Simulation summary

Task: estimate the TASK result for the oxygen vacancy after H addition in the near-interface region of Al2O3 (amorphous) on In2O3(001) (bixbyite) (4.7 Å into the bixbyite In2O3 from interface 1) (remark: one site in one model; the passivant doesn't stay bonded at the defect; its depth differs with its charge; the same calculation in HSE06 missed its lab check).
Answer: thermodynamic charge transition level ε(+3/+1) above the valence-band maximum of bixbyite In2O3 1.29 eV